Ru2Pt3Ag [P4/mmm] | r2SCAN | lowest Γ-point phonon frequency excluding acoustic modes (imaginary reported as negative) 61.42 cm^-1
barium calcium selenide (BaCaSe2) [No. 194] | PBEsol | lowest Γ-point phonon frequency excluding acoustic modes (imaginary reported as negative) 53.50 cm^-1 | orientationally averaged electronic relative permittivity ε_r,∞ 5.797 | static refractive index n(0) averaged over directions 2.408 | linear birefringence (e-ray index minus o-ray index) 0.132
hafnium niobium titanium nitride (HfNbTi2N4) [No. 65] | PBEsol | lowest Γ-point phonon frequency excluding acoustic modes (imaginary reported as negative) 103.2 cm^-1
Ta2W2Ru [C2/m] | PET-MAD-S 1.6 (machine-learned potential) | lowest Γ-point phonon frequency excluding acoustic modes (imaginary reported as negative) 106.9 cm^-1
potassium yttrium sulfide (KYS2) [No. 166], +2% (11-20) biaxial strain, out-of-plane dimension fixed | r2SCAN | lowest Γ-point phonon frequency excluding acoustic modes (imaginary reported as negative) 93.65 cm^-1 | orientationally averaged electronic relative permittivity ε_r,∞ 4.338 | static refractive index n(0) averaged over directions 2.083
magnesium zinc sulfide (MgZn4S5) [No. 119] | r2SCAN | lowest Γ-point phonon frequency excluding acoustic modes (imaginary reported as negative) 64.03 cm^-1 | average κ_L at room temperature 17.45 W/m·K | κ_L perpendicular to c at room temperature 19.70 W/m·K | direction-averaged lattice contribution to the thermal conductivity at room temperature with every element isotopically pure 18.28 W/m·K
MgBi2Te4 [R-3m] | SevenNet-l3i5+D3(BJ) (machine-learned potential) | lowest Γ-point phonon frequency excluding acoustic modes (imaginary reported as negative) 32.09 cm^-1
epsilon-tantalum(III) nitride [No. 189], (0001) in-plane biaxial strain of +0.8% | PET-OMat-S (machine-learned potential) | lowest Γ-point phonon frequency excluding acoustic modes (imaginary reported as negative) 153.6 cm^-1
intermetallic AuIn2 [No. 225], (110) in-plane biaxial strain of -0.5% | r2SCAN | lowest Γ-point phonon frequency excluding acoustic modes (imaginary reported as negative) 113.9 cm^-1
Al3PAs2 [No. 44] | GFN1-xTB (tight binding) | lowest Γ-point phonon frequency excluding acoustic modes (imaginary reported as negative) 67.69 cm^-1
IrRhZnAl [F-43m] | PBEsol | lowest Γ-point phonon frequency excluding acoustic modes (imaginary reported as negative) 176.1 cm^-1
cesium silver oxide (CsAgO2) [No. 47] | SevenNet-l3i5+D3(BJ) (machine-learned potential) | lowest Γ-point phonon frequency excluding acoustic modes (imaginary reported as negative) 55.99 cm^-1
lithium scandium niobium oxide (LiSc2NbO6) [No. 146], (0001) in-plane biaxial strain of +3% | r2SCAN | lowest Γ-point phonon frequency excluding acoustic modes (imaginary reported as negative) 153.5 cm^-1
intermetallic Hf3Zn2In [No. 123], [001] axis strained uniaxially by +1% | r2SCAN | lowest Γ-point phonon frequency excluding acoustic modes (imaginary reported as negative) 62.81 cm^-1
intermetallic WMoRu2 [No. 123] | LDA | lowest Γ-point phonon frequency excluding acoustic modes (imaginary reported as negative) 123.8 cm^-1
cesium hexafluoroaurate(V) (CsAuF6) [No. 166], (0001) in-plane biaxial strain of -0.5% | r2SCAN | lowest Γ-point phonon frequency excluding acoustic modes (imaginary reported as negative) -43.66 cm^-1
yttrium niobium germanide (YNb2Ge2) [No. 139] | HSE06 | lowest Γ-point phonon frequency excluding acoustic modes (imaginary reported as negative) 140.2 cm^-1
Mo2STe3 [No. 164], (0001) in-plane biaxial strain of -2% | r2SCAN+rVV10 | lowest Γ-point phonon frequency excluding acoustic modes (imaginary reported as negative) 15.94 cm^-1
intermetallic Sr4ZnIn [No. 123], [001] axis strained uniaxially by +2.4% | PBEsol | lowest Γ-point phonon frequency excluding acoustic modes (imaginary reported as negative) 32.99 cm^-1
SnGaAlMgAs4 [No. 82], at 4 GPa | PBEsol | lowest Γ-point phonon frequency excluding acoustic modes (imaginary reported as negative) 54.43 cm^-1
intermetallic MoPd4 [No. 87], (001) in-plane biaxial strain of +3% | r2SCAN | lowest Γ-point phonon frequency excluding acoustic modes (imaginary reported as negative) 132.1 cm^-1
CuGa3Sb2Te2 [P-4m2] | r2SCAN | lowest Γ-point phonon frequency excluding acoustic modes (imaginary reported as negative) 49.08 cm^-1
Ti2Ni3 [C2/m], on the lattice of Ti2Au3 | MACE-MPA-0 (machine-learned potential) | lowest Γ-point phonon frequency excluding acoustic modes (imaginary reported as negative) 56.93 cm^-1
zirconium(IV) telluride (ZrTe2) [No. 166] | rVV10 | lowest Γ-point phonon frequency excluding acoustic modes (imaginary reported as negative) 94.10 cm^-1
intermetallic ZrPtPdZn [No. 216] | PBEsol | lowest Γ-point phonon frequency excluding acoustic modes (imaginary reported as negative) 89.12 cm^-1
AlCdNO [No. 26], constrained to the ZnAlNO lattice | r2SCAN+D3(BJ)-ATM | lowest Γ-point phonon frequency excluding acoustic modes (imaginary reported as negative) 73.37 cm^-1 | orientationally averaged electronic relative permittivity ε_r,∞ 4.463 | static refractive index n(0) averaged over directions 2.113
intermetallic Sc2Co3Ga [No. 166], at 5 GPa | r2SCAN | lowest Γ-point phonon frequency excluding acoustic modes (imaginary reported as negative) 100.2 cm^-1
intermetallic Au5Cu [No. 123] | HSE06 | lowest Γ-point phonon frequency excluding acoustic modes (imaginary reported as negative) 37.20 cm^-1
TiF [R-3m], -2% biaxial strain in the (0001) plane | rVV10 | lowest Γ-point phonon frequency excluding acoustic modes (imaginary reported as negative) 123.4 cm^-1
Na2TlPSe4 [I-42m], at 4 GPa | HSE06 | lowest Γ-point phonon frequency excluding acoustic modes (imaginary reported as negative) 15.01 cm^-1
Hg2Zn3S4Se [R3m] | PET-OMAD-S (machine-learned potential) | lowest Γ-point phonon frequency excluding acoustic modes (imaginary reported as negative) 20.97 cm^-1 | average κ_L at room temperature 1.307 W/m·K | κ_L perpendicular to c at room temperature 1.739 W/m·K | lattice thermal conductivity parallel to c (300 K) 0.444 W/m·K | direction-averaged lattice contribution to the thermal conductivity at room temperature with every element isotopically pure 1.335 W/m·K
palladium copper germanide (PdCu6Ge) [No. 187] | PBEsol | lowest Γ-point phonon frequency excluding acoustic modes (imaginary reported as negative) 96.39 cm^-1 | e-ph resistivity at room temperature (I ∥ ab) 9.149 uOhm cm | phonon contribution to the c-axis resistivity at room temperature 6.536 uOhm cm | electron-phonon coupling strength λ 0.209 | electron mean free path λ (300 K) 15.76 nm